r²SCAN+D3(BJ) gives a 2D sheet of ZnSnSe2 [R3m, rhombohedral] (number of layers: 1) (remark: doubtful: it includes the strain energy of another functional's geometry) a formation enthalpy of -0.42 eV atom⁻¹.
revPBE gives Ga4InAl3Sb8 [P1, triclinic] (remark: doubtful: it includes the strain energy of another functional's geometry) a formation enthalpy of -0.15 eV atom⁻¹.
LDA gives SbAsTa2O8 [Pnn2, orthorhombic] (remark: doubtful: it includes the strain energy of another functional's geometry) a formation enthalpy of -2.52 eV atom⁻¹.
LDA gives MnCdCl4 [C2/m, monoclinic] a formation enthalpy of -1.25 eV atom⁻¹.
r2SCAN predicts that Al2GaInP4 [Pm, monoclinic] has a formation enthalpy of -0.58 eV atom⁻¹.
PET-MAD-S 1.6 (machine-learned potential) predicts that ScNaCs2F6 [P4/mmm, tetragonal] has a formation enthalpy of -3.57 eV atom⁻¹.
PBEsol gives Ba4Si3GeO12 [P1, triclinic] a formation enthalpy of -2.86 eV atom⁻¹.
PET-OMAD-S+D3(BJ) (machine-learned potential) gives a sheet of Sn2S3Se [Cm] (1 layer) a formation enthalpy of -0.41 eV atom⁻¹.
Experiment gives CaSe (Fm-3m) a formation enthalpy of -364 kJ/mol (cubic). RPBE predicts that rock-salt calcium monoselenide (remark: doubtful: it includes the strain energy of another functional's geometry) has a formation enthalpy of -2.07 eV atom⁻¹.
r2SCAN predicts that iron diboride [Pnma, orthorhombic] has a formation enthalpy of -0.13 eV atom⁻¹.
LDA gives VNbN2 [P-6m2] (remark: doubtful: it includes the strain energy of another functional's geometry) a formation enthalpy of -1.75 eV atom⁻¹.
LDA gives Zr2Hf3 [C2/m, monoclinic] (remark: doubtful: it includes the strain energy of another functional's geometry) a formation enthalpy of 0.05 eV atom⁻¹.